Computed values

formula	space group	system	theory	remark	result
Ca3 Mg3 Ni4 O12	Cmmm, No. 65	-	r2SCAN	-	mean shortest distance from Mg to any other atom 2.054 Å
Ag1 F1 Sr1 Te1 (100) surface	P4/nmm, No. 129	10.7 Å thick film	PET-MAD-S 1.6+D3(BJ) (machine-learned potential)	-	γ$_{surf}$ 0.80 J/m^2
F6 Na1 Rb2 Rh1 (110) surface	Fm-3m, No. 225	6.0 Å thick film	HSE06	-	VBM depth below vacuum 6.41 eV
Ni2 Pd1 Pt1 Si4	Pm, No. 6	-	PBEsol	-	v$_{L}$ (polycrystal) 5.938 km s⁻¹; polycrystalline shear wave velocity 3.099 km s⁻¹; Debye temperature from elastic wave velocities 435.7 K
Hf1 Pt6 Sc1	P4/mmm, No. 123	neutral platinum vacancy (VPt) (next to 4 Hf and 8 Pt), 32-atom supercell, referenced to the pure elements	r²SCAN+SOC	doubtful: it includes the strain energy of another functional's geometry	formation energy 2.12 eV
Pd1 Ru4 Si5 (110) surface	P4/mmm, No. 123	4.1 Å thick film	HSE06	doubtful	near-Fermi-level density of states (DOS, window half-width ≈ 0.2 eV) 0.341 states/eV per atom
Cd4ZnS5	R3m	(11-20) surface, 4.0 Å film	HSE06	-	calculated band gap E$_{g}$ 3.18 eV
Pt1 S2 Se4 Sn2	P3m1, No. 156	sulfur-site arsenic (AsS) (next to 3 Pt), 1 in every 8 substituted	r²SCAN+rVV10	-	a 3.751 Å; lattice constant c 17.28 Å; ⟨d⟩ from the doped site to its 3 NNs 2.500 Å; ΔV$_{atom}$/V$_{atom}$ -0.579 %
Al4 Ir2 Ni1 Pt1 (110) surface	P4mm, No. 99	10.4 Å thick film	LDA	-	electron work function 5.16 eV
Ag4 Pd5 Zn1 (110) surface	P4/mmm, No. 123	4.0 Å thick film	PET-OMAD-S (machine-learned potential)	-	γ$_{surf}$ 1.46 J/m^2
Al8 Ru1	-	film, in (100) orientation,, ~13 Å thick ({110} of the parent cubic lattice), outermost Al replaced by Ti	HISS	doubtful	electron work function 3.43 eV
Al3 In5 Pt6 Si1	R3, No. 146	-	PBEsol	-	volume per atom 18.1 A^3/atom
Cd1 Mg1 Te5 Zn3	R3m, No. 160	-	r2SCAN	-	formation enthalpy -0.64 eV/atom
C2 P1 Sb1 Ti4	P-6m2, No. 187	antimony-site germanium (GeSb), 1 in every 4 substituted	r2SCAN	-	a 3.187 Å; lattice constant c 12.31 Å; ⟨d⟩ from the doped site to its 12 NNs 3.015 Å; ΔV$_{atom}$/V$_{atom}$ -1.444 %
Hf2 S1 Se5 Zr1	Cm, No. 8	-	rev-vdW-DF2	-	bulk modulus B 34 GPa
In5S7	C2/m	-	r2SCAN	-	shortest interatomic distance 2.487 Å